Relaxed structures from a DFT study of Ga on Hf's site near the interface of amorphous HfO2 on amorphous InGaZnO4

They can include metastable forms and reference structures, such as a clean host or a free molecule. Learned potentials proposed many of the starting structures, and made any amorphous part.

A periodic cell (Ga21Hf39In20O160Zn20, net moment 1 μB), relaxed in HSE06:
260
Lattice="11 0 0 0 11 0 0 0 26.3517" pbc="T T T"
O 6.021 8.369 0.147
O 7.994 1.575 0.173
In 1.681 9.331 0.245
O 4.303 5.794 0.446
O 5.006 0.324 0.504
Ga 0.838 4.355 0.686
O 3.429 8.35 0.664
O 10.362 5.612 0.887
In 9.757 2.127 1.046
Zn 5.16 2.245 1.091
O 0.126 8.008 1.137
O 7.625 9.928 1.298
Zn 6.886 7.325 1.564
O 7.177 5.331 1.662
Zn 7.274 0.726 1.838
In 4.954 9.589 1.756
In 9.623 9.565 1.848
In 1.903 1.038 1.915
O 0.743 10.31 1.871
O 0.695 2.827 1.966
O 1.797 5.375 1.979
Ga 8.98 5.516 2.23
In 3.597 6.66 2.208
O 3.579 2.21 2.253
O 8.681 7.457 2.291
Ga 0.609 6.793 2.452
O 6.475 2.389 2.551
O 9.252 0.837 2.695
O 9.214 3.685 2.719
O 5.337 7.754 2.782
O 3.269 10.462 2.766
Zn 2.923 3.849 2.926
Zn 6.208 4.242 3.018
O 1.963 7.841 3.088
O 5.895 10.823 3.324
O 4.486 4.929 3.49
Ga 1.716 9.646 3.537
O 10.426 5.97 3.629
Zn 4.31 0.954 3.68
In 0.073 3.885 3.819
Zn 8.107 2.408 3.871
O 10.179 9.299 3.901
O 1.24 0.593 4.086
O 7.61 5.997 4.526
In 9.058 7.611 4.512
In 10.202 0.349 4.591
O 1.957 4.061 4.603
In 5.75 7.219 4.757
Ga 6.85 10.403 4.802
O 3.645 6.865 4.95
O 7.248 8.664 5
O 6.769 3.308 5.078
O 8.175 0.69 5.237
O 10.25 2.616 5.207
O 3.752 1.694 5.376
O 2.078 9.447 5.397
In 3.615 4.873 5.56
Ga 7.237 4.853 5.921
In 2.028 0.617 6.075
Zn 5.426 2.171 6.073
Ga 2.983 8.044 6.141
O 5.971 0.095 6.292
O 5.613 5.653 6.32
O 9.89 7.491 6.456
O 10.966 10.726 6.49
O 4.735 8.483 6.723
Zn 0.352 8.783 6.765
Ga 10.643 3.04 6.95
Ga 7.731 0.97 7.085
O 0.06 4.758 7.44
O 8.315 4.905 7.414
O 1.792 7.438 7.379
Ga 4.878 10.163 7.447
O 1.002 1.904 7.603
O 3.278 4.521 7.571
Ga 9.753 6.091 7.592
O 6.468 2.233 7.713
Zn 5.532 6.991 7.747
O 3.13 10.706 7.691
O 9.192 2.167 7.769
Zn 1.728 5.617 8.102
O 8.451 10.588 8.066
In 10.389 0.377 8.426
O 7.171 7.293 8.701
O 0.585 9.532 8.841
In 7.796 3.453 8.928
O 5.745 10.414 9.016
Zn 2.03 2.258 9.16
Ga 2.368 9.998 9.248
Ga 4.193 4.54 9.262
O 4.493 6.44 9.271
O 10.237 6.666 9.335
In 7.543 9.203 9.269
Zn 5.499 1.386 9.448
O 3.932 2.689 9.546
O 6.098 4.488 9.998
O 3.616 8.905 10.018
O 2.386 5.396 10.113
Ga 10.886 8.328 10.072
O 2.15 0.469 10.272
O 7.168 1.962 10.291
O 10.086 0.901 10.388
O 8.991 3.963 10.616
In 6.317 6.601 10.554
Ga 3.144 7.135 10.554
O 9.26 9.016 10.599
Ga 9.609 5.687 10.789
O 1.355 2.752 10.944
O 1.377 7.888 11.071
O 6.462 8.775 11.08
Ga 4.896 9.834 11.115
O 5.021 0.659 11.288
In 8.327 0.682 11.369
Zn 0.643 0.621 11.546
In 3.38 1.847 11.566
Ga 1.694 4.406 11.637
O 8.162 6.437 11.617
Zn 6.782 3.371 11.696
O 10.985 5.204 11.906
O 4.535 6.732 11.877
O 3.481 3.918 12.151
In 9.857 3.247 12.482
In 8.575 8.452 12.541
O 0.292 9.949 12.549
O 4.232 9.417 12.8
O 7.937 2.177 12.89
Ga 4.456 5.222 12.894
Ga 1.045 8.322 12.956
O 8.049 10.508 12.995
O 10.785 1.572 13.185
O 6.178 4.53 13.156
O 2.648 1.03 13.319
O 2.002 6.701 13.448
O 10.38 7.488 13.356
Zn 5.527 8.273 13.509
O 1.164 3.923 13.594
Zn 7.749 5.801 13.727
O 7.23 7.641 13.839
Zn 10.312 10.726 13.949
O 9.386 4.614 13.995
Hf 0.221 5.731 14.131
Zn 3.262 10.333 14.153
Hf 1.442 2.13 14.467
Hf 7.425 0.964 14.615
O 4.256 5.519 14.72
O 1.846 8.858 14.739
O 5.659 2.257 15.087
Hf 2.986 7.147 15.265
O 4.719 8.21 15.338
Hf 5.664 4.235 15.409
O 8.975 10.882 15.354
O 0.682 0.315 15.496
O 8.445 2.353 15.696
O 7.344 5.185 15.676
O 6.1 10.827 15.726
O 1.646 5.676 15.82
O 2.886 2.616 15.855
O 0.108 2.786 15.936
O 10.201 6.001 15.92
O 3.347 10.746 16.061
Hf 9.187 4.261 16.202
Hf 10.007 1.149 16.545
Hf 4.54 1.254 16.54
Hf 1.321 9.737 16.719
Hf 5.862 9.028 16.782
O 7.52 8 16.938
O 2.41 7.857 17.137
O 10.816 8.245 17.135
O 5.4 4.284 17.348
Hf 0.604 6.398 17.445
Hf 1.773 3.337 17.492
O 10.891 4.326 17.661
O 10.509 10.595 17.777
O 5.105 7.409 17.922
O 5.881 1.479 18.05
O 8.311 4.599 17.969
Hf 9.047 8.718 18.133
Hf 6.746 6.093 18.159
O 9.339 1.952 18.266
O 3.494 2.274 18.267
O 2.266 10.25 18.363
O 5.106 9.927 18.499
O 7.962 10.364 18.513
O 2.108 5.138 18.555
O 1.057 1.973 18.677
Hf 3.556 8.497 19.015
Hf 5.238 3.205 19.17
O 8.133 7.163 19.215
Hf 9.832 3.729 19.3
O 10.59 6.132 19.326
Hf 9.709 0.369 19.61
Hf 6.333 0.233 19.73
Hf 2.588 0.831 19.692
O 5.836 5.286 19.709
O 1.679 7.765 19.693
O 9.992 9.011 19.949
O 6.84 2.501 20.227
O 4.582 1.26 20.374
Hf 1.377 5.753 20.373
O 0.557 0.149 20.608
O 8.646 4.712 20.563
O 3.04 9.923 20.622
O 9.767 2.135 20.683
O 0.422 4.021 20.731
O 4.273 7.584 20.655
O 4.189 3.804 20.812
O 8.127 0.143 20.873
Hf 9.248 6.627 20.921
Hf 0.807 9.115 21.027
O 2.305 1.947 21.421
O 6.019 9.885 21.396
Hf 4.671 5.706 21.596
O 0.156 7.019 21.739
Hf 7.531 3.518 21.801
Hf 0.392 2.196 21.862
O 7.922 7.794 21.868
O 2.545 5.925 21.982
Hf 4.225 9.209 22.243
Hf 4.161 2.314 22.343
O 6.5 5.184 22.307
Hf 7.933 9.753 22.347
O 2.091 8.692 22.588
O 10.078 9.535 22.569
O 4.244 0.222 22.887
O 8.943 5.631 22.854
O 6.217 2.342 23.003
O 8.893 2.779 23.121
O 5.066 7.384 23.076
O 4.154 4.256 23.225
Hf 1.519 6.98 23.43
O 0.59 0.801 23.451
O 0.504 3.378 23.5
Hf 7.225 6.719 23.578
O 8.5 0.172 23.917
O 7.198 8.794 24.061
Hf 9.764 4.377 24.216
O 3.239 2.058 24.284
Hf 10.352 10.42 24.368
O 3.938 9.279 24.497
Hf 7.498 1.921 24.6
O 0.082 6.022 24.568
O 2.922 6.355 24.692
Hf 4.111 0.229 24.903
O 5.834 5.89 24.905
O 0.614 8.635 24.886
Hf 1.201 2.044 24.986
O 6.217 0.148 25.123
O 8.081 3.828 25.152
Hf 3.954 4.411 25.185
O 8.424 6.545 25.27
Hf 4.531 7.446 25.32
O 5.46 3.197 25.84
Hf 10.143 7.274 25.839
O 9.29 9.227 25.825
Ga 7.348 9.579 25.773
O 10.809 0.781 25.919
O 10.684 3.351 25.894
O 2.226 3.684 26.005
O 2.36 0.36 26.09
Zn 6.792 4.769 26.205

A periodic cell (Ga41Hf79In40O320Zn40, charge +1), relaxed in HSE06:
520
Lattice="11 11 0 -11 11 0 0 0 26.3517" pbc="T T T"
O -4.963 8.448 0.12
O -3.13 12.058 0.054
O 6.047 8.357 0.2
In -9.326 9.363 0.222
In 1.726 9.282 0.254
O 5.195 11.312 0.295
O 7.925 12.657 0.255
O 4.351 5.728 0.425
O -5.849 11.12 0.477
O 4.359 16.792 0.455
Ga 0.826 4.383 0.688
O -7.602 8.334 0.666
O 3.48 8.311 0.652
Ga 0.921 15.344 0.701
O -0.662 5.613 0.877
In -1.471 13.179 0.862
O -0.573 16.631 0.9
Zn -5.764 13.041 1.015
In -1.258 2.155 1.069
O 0.185 7.981 1.144
Zn 5.282 13.383 1.057
O 0.155 19.015 1.12
O 7.696 9.971 1.279
O -3.344 9.779 1.528
Zn 6.906 7.301 1.62
Zn -4.006 7.603 1.647
O -3.805 5.45 1.735
O -3.796 16.339 1.687
In 4.985 9.538 1.76
In -6.187 9.6 1.813
In -1.284 9.589 1.885
O -10.276 10.324 1.866
O 0.798 10.297 1.859
Zn 7.326 11.742 1.94
In -9.102 12.047 1.933
In 1.891 12.071 1.87
In -1.34 20.542 1.861
O 0.704 2.845 1.97
O 1.817 5.387 1.973
O 0.795 13.868 1.973
O 1.856 16.391 1.976
Zn -3.716 11.599 2.058
O 3.641 13.206 2.123
In 3.643 6.608 2.194
O -7.363 13.174 2.211
Ga -1.98 16.512 2.215
In 3.63 17.642 2.226
Ga -1.993 5.551 2.275
O -2.21 7.473 2.346
O -2.283 18.472 2.296
O -4.372 13.411 2.373
Ga 0.635 17.78 2.431
Ga 0.666 6.811 2.499
O -1.709 11.875 2.627
O 6.431 13.405 2.614
O -1.742 14.665 2.623
O -1.78 3.712 2.733
O 3.333 10.509 2.659
O 9.25 11.879 2.737
O 5.353 7.726 2.808
O -5.66 7.795 2.794
O -7.804 10.468 2.844
Zn 2.953 3.812 2.887
Zn 2.964 14.8 2.919
Zn -4.793 15.183 2.986
Zn 6.257 15.297 3.038
O 2.038 7.866 3.078
O 1.959 18.843 3.103
O 5.936 10.805 3.278
O -5.147 10.865 3.393
O 4.504 4.894 3.466
Ga 1.815 9.681 3.51
O 4.502 15.925 3.49
Ga -9.382 9.629 3.568
Zn 4.386 12.025 3.594
O -0.556 16.946 3.612
O -0.512 5.972 3.661
Zn -6.757 11.953 3.723
In 0.097 3.886 3.83
Zn -2.807 13.437 3.843
In 0.116 14.862 3.771
O -0.771 9.321 3.937
Zn 8.161 13.463 3.942
O -0.738 20.297 3.912
O -9.785 11.628 4.109
O 1.283 11.609 4.053
In -1.91 7.638 4.544
O -3.356 17.006 4.545
In -1.903 18.603 4.518
O 1.994 4.023 4.57
O -3.358 6.017 4.552
In -0.756 11.364 4.581
In 10.192 11.364 4.619
O 1.99 15.037 4.59
In -5.236 7.234 4.767
In 5.78 7.205 4.787
Ga -4.146 10.407 4.836
Ga 6.853 10.4 4.802
O 3.657 17.875 4.944
O 3.672 6.831 4.95
O -3.738 8.674 5.002
O 7.28 8.668 4.968
O -4.207 14.294 5.007
O 6.797 14.333 5.106
O -0.789 2.652 5.217
O -2.795 11.683 5.222
O -0.755 13.626 5.169
O 2.236 9.509 5.34
O 8.168 11.69 5.251
O 3.796 12.713 5.307
O -8.962 9.448 5.424
O -7.251 12.727 5.41
In 3.629 4.84 5.551
In 3.624 15.88 5.555
Ga -3.749 4.881 5.948
Ga -3.739 15.824 5.902
In 2.091 11.627 6.046
Ga 3.011 8.046 6.106
Ga -8.016 8.051 6.135
In -8.985 11.632 6.092
Zn -5.548 13.169 6.063
Zn 5.442 13.179 6.067
O -5.379 5.676 6.323
O -5.01 11.112 6.318
O 5.963 11.083 6.279
O -5.368 16.606 6.318
O -1.113 7.508 6.489
O 0.03 10.717 6.476
O -1.089 18.497 6.458
O -0.047 21.744 6.507
O -6.264 8.507 6.713
O 4.77 8.454 6.716
Zn 0.353 8.786 6.809
Zn 0.369 19.794 6.775
Ga -0.332 14.046 6.92
Ga -0.376 3.056 6.966
Ga -3.237 11.982 7.079
Ga 7.724 11.961 7.101
O 1.798 7.459 7.331
O 0.059 4.775 7.438
O -2.684 4.913 7.447
Ga 4.892 10.137 7.445
O 0.081 15.761 7.416
O -2.663 15.892 7.396
O 1.813 18.439 7.388
Ga -6.122 10.178 7.46
O 0.992 1.924 7.604
O 3.275 4.534 7.567
Ga -1.25 6.101 7.617
O 1.034 12.915 7.566
O 3.296 15.523 7.567
Ga -1.229 17.086 7.581
Zn 5.546 6.951 7.748
O -7.87 10.723 7.696
O 3.153 10.709 7.689
O -1.774 13.167 7.748
O 6.46 13.221 7.72
O -4.496 13.261 7.689
O -1.818 2.169 7.782
Zn -5.475 7.015 7.751
Zn 1.732 5.638 8.085
O -2.523 10.591 8.052
O 8.451 10.581 8.072
Zn 1.745 16.619 8.1
In -0.581 11.385 8.409
In 10.381 11.382 8.442
O -3.83 7.314 8.698
O 7.178 7.278 8.707
O 0.593 9.526 8.846
O 0.586 20.535 8.838
In -3.213 3.449 8.943
In -3.183 14.459 8.925
O -5.247 10.433 9.024
O 5.756 10.404 9.012
Zn 2.032 13.267 9.149
Zn 2.023 2.265 9.163
Ga 2.379 10.004 9.241
Ga 4.189 4.54 9.259
O 4.496 6.434 9.274
In -3.446 9.221 9.267
In 7.547 9.19 9.273
Ga -8.633 10.004 9.252
Ga 4.202 15.543 9.264
O 4.499 17.448 9.274
O -0.752 17.661 9.326
O -0.76 6.674 9.353
Zn 5.494 12.376 9.449
Zn -5.495 12.405 9.451
O -7.07 13.692 9.539
O 3.935 13.692 9.545
O -7.374 8.915 10.007
O 3.618 8.901 10.011
O -4.897 15.48 10.001
O 6.099 15.495 10.004
O 2.375 5.408 10.105
Ga -0.112 8.339 10.092
O 2.395 16.404 10.111
Ga -0.109 19.324 10.065
O -8.86 11.474 10.275
O 2.146 11.474 10.26
O -3.813 12.957 10.276
O 7.158 12.963 10.305
O -0.896 11.901 10.371
O 10.077 11.902 10.4
In -4.68 6.615 10.55
O -2.021 3.967 10.634
In 6.318 6.594 10.56
Ga 3.141 7.136 10.559
O -1.739 9.03 10.605
O -1.989 14.963 10.603
Ga 3.149 18.146 10.553
O -1.736 20.005 10.597
Ga -1.398 5.692 10.8
Ga -1.384 16.691 10.783
O 1.347 2.759 10.943
O 1.359 13.759 10.934
O 1.379 7.894 11.086
O -4.531 8.793 11.081
O 6.465 8.772 11.086
Ga 4.894 9.826 11.117
Ga -6.098 9.854 11.106
O 1.383 18.902 11.07
O -5.98 11.681 11.29
O 5.012 11.651 11.282
In -2.65 11.688 11.364
In 8.319 11.687 11.385
Zn 0.648 11.613 11.546
Ga 1.682 4.414 11.63
O -2.843 6.448 11.62
Zn -10.365 11.616 11.556
In 3.376 12.85 11.56
In -7.632 12.853 11.568
Ga 1.699 15.41 11.629
O -2.834 17.429 11.616
Zn -4.226 14.364 11.691
Zn 6.781 14.379 11.707
O -0.022 5.21 11.916
O -6.459 6.742 11.882
O 4.531 6.734 11.878
O -0.008 16.21 11.902
O 3.466 3.926 12.146
O 3.485 14.921 12.149
In -1.152 3.253 12.497
In -2.43 8.458 12.543
In -1.137 14.254 12.474
In -2.423 19.448 12.54
O 0.287 9.952 12.559
O 0.28 20.955 12.566
O -6.775 9.429 12.783
O 4.225 9.412 12.799
Ga 4.447 5.222 12.892
O -3.065 13.184 12.883
O 7.925 13.178 12.909
Ga 4.458 16.226 12.891
Ga 1.037 8.325 12.968
O -2.915 10.522 13.002
O 8.083 10.509 13.017
Ga 1.039 19.329 12.955
O -4.83 15.531 13.149
O -0.235 1.57 13.192
O -0.224 12.571 13.178
O 6.181 15.539 13.167
O -8.37 12.032 13.318
O 2.638 12.028 13.312
O -0.621 18.486 13.35
O -0.628 7.489 13.362
O 2.001 17.704 13.443
O 1.991 6.698 13.46
Zn -5.488 8.267 13.483
Zn 5.52 8.265 13.506
O 1.142 3.92 13.599
O 1.16 14.919 13.588
Zn -3.257 5.818 13.742
Zn -3.252 16.8 13.713
O 7.225 7.639 13.832
O -3.781 7.654 13.841
Zn -0.723 10.733 13.943
O -1.631 4.621 14.009
Zn 10.27 10.729 13.954
O -1.613 15.616 13.989
Hf 0.211 5.732 14.139
Zn -7.746 10.332 14.14
Zn 3.256 10.332 14.148
Hf 0.223 16.732 14.123
Hf 1.418 2.124 14.467
Hf 1.43 13.125 14.461
Hf -3.578 11.981 14.617
Hf 7.422 11.979 14.638
O 4.247 5.519 14.718
O 1.836 8.856 14.747
O 4.25 16.518 14.718
O 1.838 19.86 14.736
O -5.348 13.269 15.074
O 5.656 13.263 15.089
Hf 2.976 7.139 15.271
O -6.289 8.214 15.318
O 4.707 8.205 15.336
Hf 2.983 18.146 15.257
O -2.039 10.897 15.374
O 8.963 10.897 15.393
Hf -5.335 15.245 15.4
Hf 5.66 15.243 15.409
O -10.339 11.319 15.517
O 0.662 11.318 15.505
O -3.669 5.211 15.705
O -4.912 10.839 15.709
O 6.087 10.832 15.729
O -2.563 13.366 15.708
O 8.436 13.365 15.728
O -3.656 16.194 15.665
O 1.633 5.67 15.837
O -8.134 13.62 15.845
O 2.875 13.614 15.847
O 1.645 16.673 15.817
O 0.095 2.795 15.946
O -0.809 6.013 15.93
O 0.102 13.792 15.934
O -0.797 17.014 15.91
O -7.659 10.742 16.05
O 3.337 10.746 16.056
Hf -1.825 4.275 16.217
Hf -1.816 15.277 16.192
Hf -6.485 12.265 16.514
Hf 4.527 12.257 16.531
Hf -0.999 1.158 16.584
Hf -1.001 12.162 16.562
Hf -9.691 9.734 16.707
Hf 1.303 9.739 16.71
Hf -5.152 9.044 16.757
Hf 5.842 9.032 16.776
O -3.483 8.046 16.939
O 7.515 8.034 16.941
O 2.398 7.858 17.141
O -0.196 8.258 17.146
O 2.406 18.859 17.125
O -0.191 19.253 17.136
O -5.609 15.298 17.34
O 5.38 15.284 17.345
Hf 0.603 17.406 17.436
Hf 1.745 3.348 17.477
Hf 0.588 6.406 17.457
Hf 1.763 14.343 17.479
O -0.138 4.333 17.673
O -0.113 15.339 17.651
O -0.522 10.608 17.804
O 10.471 10.592 17.818
O -5.902 7.411 17.899
O 5.094 7.411 17.923
O -2.705 4.605 17.992
O -5.164 12.476 18.029
O 5.862 12.476 18.047
O -2.689 15.63 17.96
Hf -1.961 8.752 18.142
Hf -1.956 19.741 18.137
Hf -4.257 6.108 18.151
Hf -4.26 17.104 18.168
O -1.68 1.958 18.31
O -8.751 10.255 18.348
O -1.658 12.987 18.29
O -7.539 13.287 18.252
O 3.481 13.277 18.259
O 2.247 10.249 18.355
O -5.896 9.924 18.497
O 5.082 9.928 18.499
O 2.107 16.141 18.548
O 1.028 1.966 18.649
O 2.084 5.143 18.56
O -3.041 10.405 18.55
O 7.952 10.379 18.563
O 1.047 12.974 18.664
Hf -7.433 8.496 18.989
Hf 3.529 8.497 18.999
Hf -5.8 14.212 19.144
O -2.878 7.176 19.208
Hf 5.224 14.21 19.154
O -2.881 18.187 19.215
Hf -1.195 3.751 19.323
O -0.43 6.127 19.341
Hf -1.174 14.784 19.301
O -0.407 17.127 19.328
Hf -1.331 11.415 19.628
Hf 9.662 11.382 19.65
O -5.17 5.298 19.702
O 1.655 7.764 19.692
Hf 6.303 11.232 19.734
Hf -4.691 11.259 19.73
Hf -8.446 11.842 19.666
Hf 2.569 11.835 19.671
O -5.164 16.279 19.713
O 1.684 18.76 19.662
O -1.027 8.988 19.971
O -1.011 19.951 19.978
O -4.174 13.499 20.154
O 6.822 13.496 20.213
Hf 1.357 5.753 20.381
O -6.453 12.274 20.358
O 4.559 12.264 20.367
Hf 1.383 16.757 20.363
O -2.359 15.781 20.546
O -2.36 4.732 20.613
O -6.732 7.594 20.642
O -8.002 9.916 20.596
O 2.998 9.917 20.616
O -10.48 11.151 20.614
O 0.517 11.174 20.611
O -1.291 2.158 20.74
O 0.405 4.017 20.734
O 4.245 7.584 20.651
O -1.296 13.197 20.741
O 0.439 15.021 20.711
O -6.848 14.822 20.79
O 4.183 14.819 20.802
Hf -1.764 6.665 20.925
O -2.897 11.182 20.907
O 8.081 11.156 20.923
Hf -1.744 17.707 20.915
Hf 0.787 9.122 21.024
Hf 0.85 20.105 20.981
O -5.017 9.935 21.418
O 5.974 9.874 21.392
O -8.738 12.972 21.382
O 2.295 12.961 21.389
Hf 4.65 5.707 21.592
Hf 4.684 16.721 21.582
Hf -3.495 14.55 21.714
O 0.173 18.061 21.733
Hf -3.491 3.49 21.795
O 0.147 7.029 21.753
Hf 0.392 13.215 21.837
Hf 0.372 2.195 21.87
O -3.107 7.834 21.856
O -3.101 18.835 21.891
O 2.526 5.934 21.991
O 2.553 16.932 21.974
Hf -6.806 9.236 22.234
Hf 4.195 9.171 22.216
O -4.491 5.184 22.307
Hf -6.89 13.327 22.312
Hf 4.143 13.328 22.313
O -4.502 16.207 22.291
Hf -3.097 9.788 22.372
Hf 7.853 9.794 22.411
O 2.068 8.695 22.596
O -0.944 9.555 22.585
O 2.083 19.703 22.579
O -1.063 20.613 22.62
O -6.966 11.238 22.84
O -2.04 16.661 22.846
O -2.052 5.705 22.905
O 4.223 11.197 22.852
O -4.853 13.424 22.874
O 6.176 13.326 22.991
O -5.907 7.41 23.063
O 5.043 7.352 23.073
O -2.204 2.811 23.215
O 4.135 4.283 23.214
O -2.315 13.92 23.226
O 4.153 15.263 23.22
Hf 1.514 6.98 23.445
O 0.585 11.817 23.437
Hf 1.542 17.981 23.426
O 0.526 0.817 23.48
O 0.469 3.388 23.502
O 0.367 14.382 23.492
Hf -3.753 17.702 23.549
Hf -3.786 6.767 23.557
O -2.496 11.148 23.997
O -3.784 8.819 24.089
O 7.112 8.751 24.12
O 8.305 11.145 24.113
Hf -1.238 4.401 24.229
O 3.15 13.02 24.19
O -7.767 13.122 24.302
Hf -1.32 15.422 24.317
Hf -0.611 10.434 24.373
Hf 10.259 10.448 24.402
O -7.055 9.293 24.49
O 3.92 9.252 24.488
Hf -3.68 12.976 24.546
O 0.067 6.048 24.602
O -4.895 11.325 24.586
O 0.12 17.006 24.557
O 2.936 6.348 24.706
Hf 7.366 13.101 24.722
O 2.96 17.38 24.688
Hf 3.982 11.22 24.817
O -5.176 5.895 24.883
O 0.611 8.643 24.901
Hf -6.889 11.258 24.871
O -5.1 16.86 24.904
O 0.601 19.655 24.876
Hf 1.173 2.046 25.01
Hf 1.165 13.105 24.959
O -2.914 3.924 25.247
Hf 3.954 4.346 25.172
Hf 4.039 15.452 25.18
O -2.487 17.327 25.239
O -2.625 6.605 25.334
Hf 4.568 7.409 25.295
Hf -6.451 7.493 25.34
O 6.032 11.143 25.462
O -2.758 14.577 25.59
O 5.505 14.057 25.669
Ga 7.401 9.527 25.801
Hf -3.722 10.037 25.784
O -5.471 14.101 25.752
Hf -0.811 18.243 25.832
O -1.72 20.127 25.803
O -0.325 3.352 25.901
Hf -0.869 7.305 25.874
O -1.681 9.312 25.909
O -0.224 11.862 25.906
O -0.254 14.398 25.923
O -0.235 0.784 25.956
O 2.206 3.701 26.004
O 2.292 14.699 25.959
O 2.339 11.334 26.069
O -8.642 11.41 26.123
Zn -4.003 5.149 26.225
Zn -4.187 15.748 26.233
